Calculated properties

Crystal & System & Method & Remark & Result \\
\hline
amorphous ternary oxide containing gallium and zinc in a mole ratio of 1 to 5 & Zn atom (bonded to 4 O at 1.94 to 2.15 Å), no defects, quench #3 & LAK on r²SCAN geometries & such values missed their lab check; a learned potential made the glass & ⁶⁷Zn NQCC (C_Q) 17.2 MHz \\
amorphous 2:1:3 indium-gallium-zinc oxide & Zn atom (bonded to 5 O; 2.55 Å from the defect) at interstitial H (charge -1; as H on metal; nearest metals In at 1.9 Å, In at 2.5 Å, In at 2.5 Å, Zn at 2.5 Å and Ga at 2.7 Å) & HSE06 on r²SCAN geometries & such values missed their lab check; a learned potential made the glass; usually not the lowest form at this charge & ⁶⁷Zn NQCC (C_Q) -28.5 MHz \\
amorphous 1:3:6 indium-gallium-zinc oxide & Zn atom (bonded to 6 O at 2.08 to 2.46 Å), no defects, quench #6 & r²SCAN with semicore states & such values missed their lab check; a learned potential made the glass & ⁶⁷Zn NQCC (C_Q) -14.1 MHz \\
amorphous In-Zn oxide (In:Zn = 1:5) & Zn atom (bonded to 4 O at 1.90 to 2.10 Å), defect-free, quenched sample 6 & r²SCAN with semicore states & such values missed their lab check; a learned potential made the glass & ⁶⁷Zn NQCC (C_Q) -25.6 MHz \\
amorphous ternary oxide containing indium and zinc in a mole ratio of 1 to 2 & Zn atom (bonded to 4 O at 1.89 to 2.09 Å), no defects, quench #7 & r²SCAN with semicore states & such values missed their lab check; a learned potential made the glass & ⁶⁷Zn NQCC (C_Q) -29.2 MHz \\
amorphous ternary oxide containing gallium and zinc in a mole ratio of 1 to 1 & Zn atom (bonded to 4 O; 3.63 Å from the defect) at an O vacancy holding one H (charge -1; as H on metal; the missing O was bonded to 1 Ga and 3 Zn; nearest metals Ga at 1.8 Å, Zn at 2.6 Å, Zn at 2.6 Å, Zn at 2.7 Å and Ga at 2.8 Å) & HSE06 on r²SCAN geometries & such values missed their lab check; a learned potential made the glass; metals trap two of the electrons; includes a lasting rearrangement of the glass & ⁶⁷Zn NQCC (C_Q) -15.1 MHz \\
amorphous ternary oxide containing indium and zinc in a mole ratio of 1 to 3 & Zn atom (bonded to 4 O; 3.42 Å from the defect) at interstitial H (charge -1; as a hydroxyl; nearest metals Zn at 2.4 Å, Zn at 2.7 Å, Zn at 2.7 Å, In at 2.8 Å and In at 2.9 Å) & r²SCAN & such values missed their lab check; a learned potential made the glass; it may ionize in a larger cell; metals trap two of the electrons, and in HSE06 such forms are almost never as stable as charge +1; includes a lasting rearrangement of the glass & ⁶⁷Zn NQCC (C_Q) -18.9 MHz; EFG tensor asymmetry 0.73 \\
amorphous ternary oxide containing gallium and zinc in a mole ratio of 1 to 2 & Zn atom (bonded to 4 O; 3.63 Å from the defect) at an O vacancy (charge +2; the missing O was bonded to 2 Ga and 1 Zn; nearest metals Zn at 2.8 Å, Ga at 2.9 Å, Ga at 3.0 Å, Zn at 3.0 Å and Ga at 3.3 Å) & HSE06 on r²SCAN geometries & such values missed their lab check; a learned potential made the glass; includes a lasting rearrangement of the glass & ⁶⁷Zn NQCC (C_Q) 23.0 MHz \\
amorphous ternary oxide containing indium and zinc in a mole ratio of 2 to 1 & Zn atom (bonded to 4 O; 2.61 Å from the defect) at interstitial H (charge -1; as a hydroxyl; nearest metals In at 2.4 Å, In at 2.5 Å, In at 2.6 Å, Zn at 2.6 Å and In at 2.9 Å) & LAK on r²SCAN geometries & such values missed their lab check; a learned potential made the glass; the structure isn't a minimum in HSE06; it may ionize in a larger cell; metals trap two of the electrons, and in HSE06 such forms are almost never as stable as charge +1; includes a lasting rearrangement of the glass; the sign means little, as η is near 1 & ⁶⁷Zn NQCC (C_Q) 16.1 MHz \\
amorphous 2:1:2 indium-gallium-zinc oxide & Zn atom (bonded to 4 O; 3.67 Å from the defect) at interstitial H (charge -1; as H on metal; nearest metals Zn at 1.7 Å, Ga at 2.0 Å, Zn at 2.0 Å, Ga at 3.1 Å and Zn at 3.2 Å) & HSE06 on r²SCAN geometries & such values missed their lab check; a learned potential made the glass; usually not the lowest form at this charge; the sign means little, as η is near 1 & ⁶⁷Zn NQCC (C_Q) -17.7 MHz \\